Simulation summary

Q: What does r2SCAN with spin–orbit coupling give for monoclinic NaCrTiS4 (Cm, #8)?
A: The Cr orbital magnetic moment (spin quantization axis along b) is -0.014 Bohr magnetons and the orbital moment μ_L of Cr for spins parallel to [1 0 −0.44] is -0.017 Bohr magnetons.